Calculations on the reaction B(SiH3)Cl2(g) → BCl2(g) + SiH3(g) with ωB97M-V//ωB97X-D3(BJ) (remark: not checked against measurements) yield a BDE(0 K) of 3.75 eV.

With HSE06 on r2SCAN geometries, we obtain for a Zn atom (bonded to 5 O; 3.08 Å from the defect) at an O vacancy (charge +2; the missing O was bonded to 1 In and 2 Zn; nearest metals Zn at 2.2 Å, Zn at 2.3 Å, In at 2.4 Å, Zn at 3.1 Å and In at 3.1 Å) in amorphous oxide with a metal composition of In:Ga:Zn = 2:1:3 (remark: such values missed their lab check; a learned potential made the glass; the sign means little, as η is near 1) a nuclear quadrupole coupling constant C_Q of ⁶⁷Zn of -20.7 MHz.

Calculations on an In atom (neighbours O at 2.12, 2.14, 2.18, 2.23, 2.31 and 2.32 Å; nearest metal Zn at 3.00 Å; 4.84 Å from the defect) at an O vacancy (charge +1; the missing O was bonded to 2 In and 2 Zn; nearest metals In at 2.0 Å, Zn at 2.3 Å, Zn at 2.5 Å, In at 2.7 Å and Zn at 3.2 Å) in amorphous In-Zn-O with In:Zn = 1:2 with LAK on r2SCAN geometries (remark: a learned potential made the glass; it may ionize in a larger cell; this form is never the stable one in HSE06) yield a Ns↑ − Ns↓ in the atom's PAW sphere of 0.002 electrons, a p-electron spin moment of the atom within its PAW sphere of 0.000 electrons and a d contribution to the atomic spin moment inside the PAW sphere of 0.001 electrons.

With rev-vdW-DF2//r2SCAN+rVV10, we obtain for the reaction N-H* + HfCl4 → N-HfCl3* + HCl at a full inhibitor layer of 1,2,4-triazole (bound by triazole + NH2* → C2H2N3* + NH3; 3.4 per nm²), less one molecule per cell, on amorphous Si3N4 with surface densities of 4.3 NH2 and 4.3 NH per nm² (supercell area of 1.16 nm²) (remark: not checked against measurements; its edge-sharing tetrahedra may be unusually reactive; one patch of a glass that a learned potential made; the slab has a lower form) a reaction energy from the separated reactants to the adsorbed products of 0.43 eV and an overall energy change of reaction from isolated reactants to isolated products of 0.65 eV.

With r2SCAN meta-GGA, we obtain for cubic cobalt monoaluminide (CoAl) (#221) (stretched along [111], otherwise unconstrained) (remark: run without spin, though a magnetic state lies lower at the highest stress) a d(Co–Al) of the most stretched bond at tensile strain ε = 0% of 2.442 Å, a d(Co–Al) of the most stretched bond at tensile strain ε = 1% of 2.466 Å, a d(Co–Al) of the most stretched bond at tensile strain ε = 2.5% of 2.503 Å, a d(Co–Al) of the most stretched bond at tensile strain ε = 5% of 2.564 Å, a d(Co–Al) of the most stretched bond at tensile strain ε = 7.5% of 2.625 Å and a d(Co–Al) of the most stretched bond at tensile strain ε = 10% of 2.686 Å.

With LAK on r2SCAN geometries, we obtain for a Zn atom (bonded to 4 O; 3.42 Å from the defect) at an O vacancy holding two H (charge 0; as two H on metals; the missing O was bonded to 4 Zn; nearest metals Zn at 1.7 Å, Zn at 1.8 Å, Zn at 2.8 Å, Zn at 2.9 Å and Zn at 3.7 Å) in amorphous Ga-Zn oxide (Ga:Zn = 1:5) (remark: such values missed their lab check; a learned potential made the glass) a nuclear quadrupole coupling constant C_Q of ⁶⁷Zn of -15.3 MHz.

With r2SCAN+rVV10, we obtain for HF on the bare p(2×2)-reconstructed Si(100) surface with buckled dimers (0.85 intact molecules per nm²) (remark: at best metastable, as a reacted form is lower in r2SCAN+rVV10) a shortest interfacial F-Si bond, adsorbate F to substrate Si of 2.28 Å and a largest-magnitude change in F-H bond length on adsorption (signed) of 0.036 Å.

With RPBE//rev-vdW-DF2, we obtain for H atom transfer from adsorbed AlH3F to the Al-terminated Al3Ta(110) surface, leaving AlH2F* (remark: only an estimate, as no saddle converged; the top lies below the separated reactants or products) an energy barrier for the surface reaction from the adsorbed initial state of -0.07 eV.

With scalar-relativistic Hartree-Fock, we obtain for the Na–Zn pair (neutral atoms, isolated) (lowest-energy state found, with respect to the isolated atoms) (remark: not checked against measurements) an interatomic potential at 0.45 Å of 895.3 eV, an interatomic potential at 0.5 Å of 657.8 eV, an interatomic potential at 0.6 Å of 378.0 eV, an interatomic potential at 0.7 Å of 232.9 eV, an interatomic potential at 0.8 Å of 144.9 eV and an interatomic potential at 0.9 Å of 88.85 eV.

Calculations on the etch step (*Ge)2(*SiH)GeF + HF(g) + H2O(g) → (*Ge)(*SiH)GeF2 + *GeH + H2O(g) (HF breaking the Ge-Ge back bond, with H2O as the proton's relay) on Si0.5Ge0.5(100)-(2×1) surface, each dimer atom capped by one H (cell area 1.22 nm²) with ωB97M-V//r2SCAN+rVV10 (remark: r2SCAN+rVV10 missed its lab check on barriers; one random arrangement of the alloy) yield an intrinsic barrier from the adsorbed state of 1.85 eV, a ΔETS (relative to the separated reactants) of 0.86 eV and an ETS − E_products(ads) of 1.36 eV.

Calculations on the 180° domain boundary on (10-10) in wurtzite Al0.833Sc0.167N (zigzag inversion domain boundary (IDB*), single random configuration of 216 sites) with HSE06 on r2SCAN+rVV10 geometries (remark: not checked against measurements) yield an areal energy density of the domain wall of 197 mJ/m² and a mean energy barrier for one-step propagation of a planar domain wall of 461 mJ/m².

Calculations on a (101)-oriented surface of orthorhombic titanium monosilicide (TiSi) (#62) (outer planes as cut: Ti/Ti/TiSi/Si at depths of 0.0/0.4/1.4/1.8 Å, axes: 6.5 × 3.6 × 5.0 Å) with rev-vdW-DF2 (remark: not checked against measurements) yield a surface energy σ (at mid-range chemical potentials) of 3.1 J/m2, a surface energy σ (Si-poor limit) of 3.0 J/m2 and a surface energy σ (Si-rich limit) of 3.2 J/m2.

With HSE06 ΔSCF on r2SCAN+rVV10 geometries, we obtain for a Si atom (in Cl3Si; bonded to 3 Cl, and to O of the surface) of reacted SiCl4 (split into Cl3Si (on O) and Cl (on Hf)) on am-HfO2 with a surface OH concentration of 6.7 per nm² (adsorbed at an areal density of 0.84/nm²) (remark: not checked against measurements; one small patch, and a learned potential made the glass; other products may be lower) a ΔBE(Si 2p3/2) vs. gas-phase SiCl4 (reference Si bonded to 4 Cl) of -2.16 eV.

With r2SCAN+rVV10, we obtain for the reaction O-Zr(NMe2)3* + H2O + H2O → O-Zr(NMe2)2(OH)* + HNMe2 + H2O (co-reactant's ligand exchange; following O-H* + Zr(NMe2)4 → O-Zr(NMe2)3* + HNMe2; the grafted Zr is bonded to one O and one OH of the surface) on α-cristobalite SiO2(101) terminated by 4.9 non-geminal single silanol groups per nm² (surface supercell of 1.63 nm²) a Bader charge of the reacting Zr atom at the transition state of 2.57 e and a Bader charge of the reacting N atom at the transition state of -1.23 e.

Calculations on tetragonal (P42/nmc) HfO2 with Ce on 3.12% of the cation sites (stress-free, one quasi-random Hf31CeO64 cell) with DFT-LDA (remark: the same calculation in r2SCAN+rVV10 missed its lab check) yield an energy difference from the polar Pca2_1 phase, E − E(Pca2_1) of 59.2 meV per formula unit.

With DFT (PBEsol), we obtain for cleavage fracture on (111) planes in cubic cobalt metal (Co) (#225) (remark: this method missed its lab check; leaves out plastic flow and lattice trapping) a mode I critical stress intensity factor from the Griffith criterion, minimized over crack-front directions of 1.31 MPa m^0.5 and a mode I critical stress intensity factor from the Griffith criterion, maximized over crack-front directions of 1.33 MPa m^0.5.

With DFT (PBEsol), we obtain for C interstitial migration in zinc monoxide (ZnO) (path: the lowest for long-range travel within one plane, charge +2) (remark: a rival form or path lies close; not checked against measurements) a lowest principal component of the activation elastic dipole tensor, transition state minus the orientation average of the ground state (positive if the crystal expands) of -7.5 eV, an intermediate principal value of the saddle-point elastic dipole tensor relative to the orientation-averaged ground state (positive = expansive) of -1.5 eV and a largest eigenvalue of ΔPij = Pij(saddle) − ⟨Pij(ground state)⟩ averaged over orientations (positive for lattice expansion) of 0.6 eV.

With optB88-vdW//r2SCAN+rVV10, we obtain for the reaction Si(nPr)(OMe)3 → Si(nPr)(OMe)2* + OMe* (Si(nPr)(OMe)3 = trimethoxy(propyl)silane) on hydroxylated m-ZrO2(-111) with 4.5 × 10¹⁴ bridging OH/cm² (supercell area of 1.33 nm²) (remark: r2SCAN+rVV10 missed its lab check on barriers) a saddle-point energy relative to the isolated reactants of -1.43 eV.

With G0W0@PBEsol on r2SCAN+rVV10 geometries, we obtain for rhombohedral BaTiO3 (R3m) (remark: not checked against measurements) a computed band-gap energy of 4.3 eV. Measurements on BaTiO3 (P4mm) find a band gap of 3.4 eV.

With HSE06 hybrid DFT, we obtain for interstitial H near the interface of Al2O3 on As-terminated In0.5Ga0.5As(001) (As-terminated lower (001) surface of In0.5Ga0.5As adjoining Al2O3 (interface 2), 1.2 Å into In0.5Ga0.5As, attached to 1 As when the charge is +1 and 1 As when it is -1) (remark: one site in one model; a metastable level; includes a wider rearrangement of the stack; this method missed its lab check) a thermodynamic charge-state transition energy (0/-1) from the valence band top of In0.5Ga0.5As of 0.28 eV, a conduction band minimum of In0.5Ga0.5As minus the (0/-1) charge transition level of 0.24 eV, an ε(0/-1) − E_VBM, a-Al2O3 of 3.86 eV and a thermodynamic transition level (0/-1), energy below the conduction band minimum of amorphous Al2O3 of 1.58 eV.

With rev-vdW-DF2, we obtain for the reaction Ru(Me-amd)2* + H* → Ru(Me-amd)* + HMe-amd* on Ru(10-15) (HMe-amd: N,N'-dimethylacetamidine, Me-amd: N,N'-dimethylacetamidinate) (remark: this method puts whole depositions too far uphill) an energy of reaction with all species adsorbed separately of 0.02 eV.

Calculations on the transition state of the gas-phase ligand exchange WH2Cp2 + Al(CH3)3 → WH(CH3)Cp2 + AlH(CH3)2 (singlet PES) with ωB97X-D3(BJ) yield a bond-forming Al···H distance of 1.62 Å and a Mayer bond order (MBO) of the Al–H bond being formed of 0.65.

With rev-vdW-DF2, we obtain for single Pd atom on free-standing monolayer 1H-TaS2 with one S of the top layer substituted by O (as adsorbed, incident from above, supercell with 48 atoms in the sheet) a work function Φ from the vacuum level on the atom's side of 5.67 eV.

Calculations on LaPdCd2 (Cmcm) (r2SCAN structure, axes a < c < b) with HSE06 + Boltzmann transport with a constant mean free path (remark: the same calculation in r2SCAN missed its lab check; a component's sign depends on the scattering that is assumed; so anisotropic that a polycrystal's value can lie far from the mean) yield a weak-field ordinary Hall coefficient at 295 K with the magnetic field along the a axis of 1.11 ×10⁻¹⁰ m³/C, a 295 K ordinary Hall coeff. (low field, B along b, − for electrons, + for holes) of 4.85 ×10⁻¹⁰ m³/C, a weak-field ordinary Hall constant at 295 K for a c-axis field (positive if hole-like) of 4.09 ×10⁻¹⁰ m³/C and an ordinary Hall coefficient R0 in the weak-field limit at 295 K, averaged over directions (negative for electron-like carriers) of 3.35 ×10⁻¹⁰ m³/C.